DFT results

Q: What does BLYP give for ilmenite-type CuVO3 in R-3, No. 148 (+3% [0001] uniaxial strain)?
A: The average volume per atom is 10.9 Å³ per atom.